Simulation summary

formula	system	functional	remark	log10 of the forward rate constant in s⁻¹ (200 °C)	log10 of the forward rate constant in s⁻¹ (300 °C)	log10 of the forward rate constant in s⁻¹ (400 °C)
reaction Ir(cod)(Cp)* → Ir(cyclo[CCH2CH2CHCHCH2CH2CH])(Cp)* + H* on Ir(211) precovered with 1.6 (Cp) per nm²	1.82 nm² cell, cod: 1,5-cyclooctadiene	harmonic transition-state theory on optB88-vdW//rev-vdW-DF2	the same calculation in rev-vdW-DF2 missed its lab check on clean surfaces' barriers; an adsorbate's ring lies on the surface, and has nearly left its metal; the barrier may be far too high, as the path may not begin at the reactant's lowest pose; may be too fast, as any rise to the separated fragments isn't counted	4.7	6.1	7.2